First-principles data

## Cu4ZnHgSn2Se4Te4 (space group Amm2)
r2SCAN results
calculated band-gap energy: 0.00 eV

## TiVGe (space group I4/mmm), (001) facet, 20.8 Å thick film
r2SCAN results
avg. NN distance rNN: 2.566 angstrom
film thickness measured between the outermost atomic centers: 18.19 angstrom
shortest interatomic distance: 2.541 angstrom